We ran r2SCAN+rVV10 with HSE06 band edges on SrSe (100) [Fm3̄m] grown on AlInP₂ (100) [P4̄m2] [zincblende (110)] and found that its valence band offset Ev(SrSe) − Ev(AlInP₂) is -0.36 eV and its conduction band offset Ec(SrSe) − Ec(AlInP₂) is 0.40 eV.
We ran r2SCAN+rVV10 on Co₂MnSi (110) [Fm3̄m] grown on Si₃Ge (112) [P4̄m2] [diamond structure (110)] (remark: this method failed a lab check: work of separation) and found that its work of separation (WoS) is 3.47 J/m^2.
When Hf substituting for Ni at the NiSi(100)/Si(111) interface (1.3×10¹⁴ per cm²) is calculated with hybrid DFT (HSE06) (remark: another sort of site lies lower; the contact is strongly strained; an idealized interface; the same calculation in r2SCAN failed its lab check), the E(Si site, 2nd NiSi atomic layer) − E(main interface site) is -0.54 eV, the total energy with the impurity replacing Ni in the fourth atomic layer of NiSi minus that with it at the main interface site is 0.00 eV and the energy for Ni-site substitution in the NiSi interior with respect to the main interfacial site is 1.13 eV.
When Bi (011̄2) [R3̄m] grown on FeP₂ (010) [Pnnm] is calculated with r2SCAN+rVV10, the closest atomic contact across the interface is 2.72 angstrom and the interface dipole barrier is -1.19 eV.
We ran DFT (r2SCAN) on the interface between Ca₅Au₃ and GaAs (001) and found that its interfacial energy is -1.11 J/m^2.
We ran DFT (r2SCAN) on Sc3CoC4 on β-Ga2O3(001) and found that its interfacial energy is -3.95 J/m^2.
We ran r2SCAN+rVV10 on Pm-3m LaPb3(100) on Pbca HfO2(001) (remark: this method failed a lab check: work of separation) and found that its work of separation (WoS) is 1.65 J/m^2.
When TiH₂ (101) [I4/mmm] grown on BaAu₂O₄ (100) [I4₁/a] is calculated with r2SCAN+rVV10 (remark: this method failed a lab check: work of separation), the work of separation (WoS) is 4.30 J/m^2.
When Ni (111) [Fm3̄m] grown on MgSe₂ (110) [Pa3̄] is calculated with r2SCAN+rVV10 (remark: this method failed a lab check: work of separation), the work of separation (WoS) is 2.00 J/m^2.
When InP/ZnSe0.625Te0.375 on InP(110) is calculated with HSE06+SOC, the valence band offset Ev(InP) − Ev(ZnSe₀.₆₂₅Te₀.₃₇₅) is -0.040 eV, the calculated band gap of InP is 1.384 eV and the calculated band gap of ZnSe₀.₆₂₅Te₀.₃₇₅ is 1.740 eV.
When Cr₂AlC (101̄0) [P6₃/mmc] grown on ZnSe (110) [F4̄3m] is calculated with r2SCAN+rVV10 (remark: this method failed a lab check: work of separation), the work of separation (WoS) is 0.89 J/m^2.
When AlP (110) [F4̄3m] grown on ZnSnP₂ (110) [I4̄2d] is calculated with r2SCAN+rVV10 with HSE06 band edges (remark: not checked against measurements), the valence band offset Ev(AlP) − Ev(ZnSnP₂) is -0.87 eV and the conduction band offset Ec(AlP) − Ec(ZnSnP₂) is -0.32 eV.
We ran r2SCAN+rVV10 with HSE06 band edges on Nb₂GaC (101̄0) [P6₃/mmc]/SrTe (100) [Fm3̄m] (remark: this method failed a lab check: a barrier's change between two metals on one substrate) and found that its electron Schottky barrier is 0.74 eV and its hole Schottky barrier is 1.46 eV.
We ran r2SCAN+rVV10 on WN (101̄0) [P6̄m2] grown on GeO₂ (100) [P4₂/mnm] and found that its closest atomic contact across the interface is 1.99 angstrom and its interface dipole barrier is -0.72 eV.
We ran DFT (r2SCAN) on an interfacial As_Ge or As_Si defect in the Si₀.₇₅Ge₀.₂₅/Si(001) heterostructure (1.69×10¹⁴ per cm²) (remark: the alloy is an ordered stand-in) and found that its interface segregation energy E_seg with respect to bulk Si is -0.01 eV, its interface segregation energy with respect to a bulk-like site in Si₀.₇₅Ge₀.₂₅ is 0.01 eV and its site energy inside Si₀.₇₅Ge₀.₂₅ with respect to that inside Si is -0.02 eV.
When ScAs (100) [Fm3̄m] grown on TiS₃ (001) [P2₁/m] is calculated with r2SCAN+rVV10 (remark: this method failed a lab check: work of separation), the work of separation (WoS) is 0.43 J/m^2.